formula; system; method; remark; result
the reaction Al(N(CH3)2)(Cp)* → Al(Cp)* + N(CH3)2* on Al/Cu-terminated θ-CuAl2(101); -; optB88-vdW//rev-vdW-DF2; this method puts whole depositions too far uphill; energy of reaction with all species adsorbed separately 0.13 eV
reaction W((CH3)3CN)2(N(CH3)2)2* → W((CH3)3CN)(N(CH3)2)2* + (CH3)3CN* on Si-terminated tetragonal WSi2(112); -; r²SCAN+rVV10//rev-vdW-DF2; this method puts whole depositions too far uphill; energy of reaction with all species adsorbed separately -1.24 eV
the reaction CH3CH(CH3)NCH* → CH3C(CH3)NCH* + H* on Ni/Si-terminated NiSi(010) (axes b < a < c); -; r²SCAN+rVV10//rev-vdW-DF2; not checked against measurements; energy of reaction with all species adsorbed separately -0.08 eV
reaction CH3OH* → CH3* + OH* on Mo/Si-terminated tetragonal MoSi2(110); -; r²SCAN+rVV10//rev-vdW-DF2; not checked against measurements; energy of reaction with all species adsorbed separately -0.79 eV
reaction Ni(EtCp)2* + H* → Ni(EtCp)* + EtCpH* on Al-terminated Ni2Al3(10-11); EtCpH: 1-ethylcyclopentadiene; rev-vdW-DF2; this method puts whole depositions too far uphill; energy of reaction with all species adsorbed separately -2.98 eV
amorphous Si4O5N2; reaction Si-N + HBr → Si-Br + H-N of one molecule with one Si-N bond, at one 1.75 Å bond picked for a low transition state, with the attacked Si bonded to 2 O and 2 N, and the leaving N to 3 Si at angles of 115° and 129° to the bond; r²SCAN on r²SCAN+rVV10 geometries; "the same calculation in r2SCAN+rVV10 missed its lab check on reaction energies; a learned potential made the glass; the attacked bond doesn't fully break"; overall reaction energy from the free gas molecule and guest-free glass to the product (negative if downhill) 0.11 eV
SiH3CH3* → SiH2CH3* + H* on Co/Si-terminated CoSi(100) with 3.2 Me-amd per nm²; 1.56 nm² cell, Me-amd: N,N'-dimethylacetamidinate; r²SCAN+rVV10//rev-vdW-DF2; "not checked against measurements; it may split as it lands; the layer rearranges into a lower form than its reference; the layer has a lower arrangement that the search missed; the slab's lower magnetic state isn't used"; energy of reaction with all species adsorbed separately -0.12 eV
reaction Ir(cyclo[CCH2CH2CHCHCH2CH2CH])(Cp)* → Ir(Cp)* + cyclo[CCH2CH2CHCHCH2CH2CH]* on Ir(100); -; optB88-vdW//rev-vdW-DF2; "this method puts whole depositions too far uphill; an adsorbate's ring lies on the surface, and has nearly left its metal"; energy of reaction with all species adsorbed separately -0.24 eV
P-doped amorphous SiO2 (PSG) with eight Si atoms for every P atom (simulation cell Si32P4O74); reaction P-O + HBr → P-Br + H-O of one molecule with one P-O bond, single representative site, bond length 1.54 Å, bond angle 157° at the leaving O, nearest neighbors 4 O for the attacked P and 1 P and 1 Si for the leaving O; rev-vdW-DF2 on r²SCAN+rVV10 geometries; "the same calculation in r2SCAN+rVV10 missed its lab check on reaction energies; the glass is a bond-switching model"; overall reaction energy from the free gas molecule and guest-free glass to the product (negative if downhill) 0.90 eV
reaction Zr(CH3)2(Cp)* → Zr(CH3)(Cp)* + CH3* on Si-terminated ZrSi2(021) (axes c < a < b); -; RPBE//rev-vdW-DF2; this method puts whole depositions too far uphill; energy of reaction with all species adsorbed separately -1.02 eV
H/AlN(0001); reaction GaCl(g) + H* → GaHCl* (insertion in a surface bond) at a surface Al atom, 3/4 ML H, 1.00 nm² supercell; HSE06-D3(BJ)//r²SCAN+rVV10; "not checked against measurements; other bonds change too"; energy of reaction, from isolated reactants to product -2.57 eV
the reaction ZrCl* → Zr* + Cl* on Al-terminated D023-ZrAl3(110); -; r²SCAN+rVV10//rev-vdW-DF2; this method puts whole depositions too far uphill; energy of reaction with all species adsorbed separately 0.78 eV
reaction Si3H8* → SiH3SiH2SiH2* + H* on Si-terminated CoSi2(111) precovered with 3.6 CO per nm²; in-plane cell area 1.12 nm²; optB88-vdW//rev-vdW-DF2; not checked against measurements; energy of reaction with all species adsorbed separately -0.44 eV
GaN(0001) at θ(F) = 0.75 ML with respect to top-layer Ga; etch step *GaF2 + HF(g) → *GaF2-F + H (on 1 N) (HF splitting its H-F bond), surface area of 1.05 nm² per cell; r²SCAN+rVV10; "not checked against measurements; other bonds change too; the polar slab has an unscreened field; the product isn't quite the equation's"; reaction energy referenced to the separated reactants -0.48 eV
nitrogen transfer from HCN* to the Sc/Si-terminated ScSi(010) surface (c < a < b axis convention) to give CH* and N*; -; r²SCAN+rVV10//rev-vdW-DF2; not checked against measurements; energy of reaction with all species adsorbed separately -0.24 eV
Si28B6P4O75 model of BPSG with three B and two P for every 14 Si; reaction P-O + HBr → P-Br + H-O of one molecule with one P-O bond, at one 1.56 Å bond selected for a low transition-state energy, attacked P coordinated by 4 O, leaving O by 1 B and 1 P, P–O–B angle 110°; r²SCAN+rVV10; "this method missed its lab check on reaction energies; the glass is a bond-switching model; other bonds change too; includes a lasting rearrangement of the glass"; overall reaction energy from the free gas molecule and guest-free glass to the product (negative if downhill) 0.52 eV